Simulation summary

We ran GGA-PBE on the type-A CoSi2/Si interface with 2/3 ML of B in plane 2 and a doping concentration of 2 × 10²⁰ cm⁻³ and found that its work of separation is 2.75 J/m².